First-principles data

crystal & space group & case & method & result \\
\hline
Ge$_{2}$ZrNbO$_{6}$ & Pmm2, No. 25 & at 3 GPa & rSCAN & average DOS within approximately ±0.2 eV of the Fermi level 0.220 states/eV per atom \\
Cr$_{2}$SeTe & Pmn2$_{1}$, No. 31 & +2.4% uniaxial strain along [100], other dimensions held & PBEsol & net magnetic moment μ 0.00 μ_B/atom \\
MoW$_{2}$Nb & C2/m, No. 12 & C2/m order with 44% unlike pairs & PBE & calculated bandgap 0.00 eV \\
VLiKF$_{6}$ & F-43m, No. 216 & - & PBEsol & net magnetic moment μ 0.11 μ_B/atom \\